First-principles data

Within r²SCAN, the (10-10) surface of Ca6Sn2O in P-3m1 (11.9 Å film) is found to have an IP of 3.6 eV.
Within r²SCAN+rVV10, the (010) surface of CaMnF6 in C2/m (5.7 Å film) is found to have an electron affinity of 5.5 eV.
MgZnAg4Si2S8 in Amm2 was studied in LDA, where its energy relative to the composition-weighted average of MgAg2SiS4 and ZnAg2SiS4 in their I-42m forms equals 4.119 meV per atom.
The (010) face of AgCd2GaSe4 in Cm (6.3 Å film) was studied in r²SCAN, where its calculated electronic band gap equals 1.6 eV. In experiments on bulk AgCd2GaSe4 (phase not stated), the band gap is 1.74 eV (77 K, approximate value).
A neutral Ta vacancy (VTa) in TaIrO4 in C2/m (48-atom cell, from the pure elements) was studied in r²SCAN (remark: doubtful), where its defect formation enthalpy ΔHf equals 10.2 eV.
A substitutional Pt impurity at the Pd site (PtPd) in ScPdAg in I4mm (1 in 9) was studied in r²SCAN+rVV10, where its mean density of states in a window of roughly ±0.4 eV centred on EF equals 0.510 states/eV per atom.
Hf2Zr5C7 in R-3m was studied in r²SCAN, where its a-axis length equals 3.317 Å and its unit-cell parameter c equals 56.89 Å.
Within r²SCAN, the (100) face of SrMnSb2 in P4/nmm (6.5 Å film) (remark: not the ground state) is found to have a mean density of states in a window of roughly ±0.2 eV centred on EF of 0.522 states/eV per atom, a spin polarisation near the Fermi level of 41.85 % and a largest local spin magnetic moment μ_spin of 3.138 μB.
Within GGA-PBEsol, a (001) film of Ca2PtAs2 (about 10 Å thick (on the ordered crystal's own axes), with Bi for the outermost As) is found to have a calculated electronic band gap of 0.0 eV.
Y2VAsO8 in I-4m2 was studied in rSCAN, where its reciprocal of the direction-averaged inverse hole effective mass equals 3.877 m₀.
SrCa4Au2 in P2_1/m was studied in AM05, where its mean density of states in a window of roughly ±0.4 eV centred on EF equals 0.810 states/eV per atom.
Within r²SCAN, the (010) face of Bi2SSe2 in Pnma (8.1 Å film) is found to have a calculated electronic band gap of 1.9 eV.
Within LDA, a substitutional Zr impurity at the Ti site (Zr_Ti) (site 1 of 6) in Ti6V2CN3 in Cm (1 in 18) is found to have a mean density of states in a window of roughly ±0.4 eV centred on EF of 0.639 states/eV per atom.
Within WC, the (001) face of CoSi in P2_1/c (9.0 Å film) (remark: doubtful: it includes the strain energy of another functional's geometry) is found to have an E_surf of 2.3 J/m^2.
A substitutional Cl impurity at the Br site (ClBr) in hexagonal LaBr3 (1 in 18) was studied in DD-r²SCANH, where its calculated max. energy gap near EF equals 5.649 eV and its calculated occupied-unoccupied gap equals 5.649 eV. In experiments on undoped LaBr3 (P63/m), the band gap is 5.3 eV.
Within PET-OMat-S (machine-learned potential), a substitutional Sb impurity at the Sn site (SbSn) (site 2 of 3) in Sn5Te7 in P-3m1 (1 in 15) (remark: doubtful: it includes the strain energy of another functional's geometry) is found to have an energy of substitution of 0.2 eV.
Within HSE, Cr substituting for V in NbVAl2 in P4/mmm (25% Cr) (remark: doubtful) is found to have a mean density of states in a window of roughly ±0.4 eV centred on EF of 0.304 states/eV per atom, a spin polarisation near the Fermi level of 12.52 %, a total spin magnetic moment of the cell of 1.405 μB and a largest local spin magnetic moment μ_spin of 3.523 μB.
Within HSE, CaLa2RuO6 in P2_1/c is found to have a calculated occupied-unoccupied gap of 1.984 eV and a largest local spin magnetic moment μ_spin of 1.609 μB.
A neutral Pt vacancy (VPt) (site 3 of 3) in Pt5NiGe4 in Amm2 (30-atom cell, from the pure elements) was studied in r²SCAN+SOC (remark: doubtful: it includes the strain energy of another functional's geometry), where its defect formation enthalpy ΔHf equals 1.0 eV.
Within HSE, a substitutional Si impurity at the Sb site (SiSb) (site 1 of 3) in Sr2Ni3AuSb4 in C222 (1 in 12) is found to have an energy of substitution of 0.3 eV.
A neutral Ca-on-Ag antisite defect (CaAg) (next to 5 Ag, 3 Ca and 4 Zn) in Ca2Ag5Zn5 in Pmmm (24-atom cell, from the pure elements) was studied in LDA (remark: doubtful: it includes the strain energy of another functional's geometry), where its defect formation enthalpy ΔHf equals 0.3 eV.
Within MS-PBEl, a neutral P vacancy (VP) (6-fold site) in YRu6P4 in P-6m2 (33-atom cell) (remark: doubtful: the average over energy may be far from the value at the Fermi level itself, and can even change the other way) is found to have a mean density of states in a window of roughly ±0.4 eV centred on EF of 0.541 states/eV per atom.
A substitutional Cd impurity at the Zn site (CdZn) in Mn4ZnN3 in P6_3/mmc (16.7% Cd) was studied in GGA-PBEsol, where its mean density of states in a window of roughly ±0.4 eV centred on EF equals 0.605 states/eV per atom, its spin polarisation near the Fermi level equals -18.65 %, its total spin magnetic moment of the cell equals 50.33 μB and its largest local spin magnetic moment μ_spin equals 2.271 μB.
NbRhCoGa in I-4m2 was studied in HSE, where its mean density of states in a window of roughly ±0.4 eV centred on EF equals 0.160 states/eV per atom.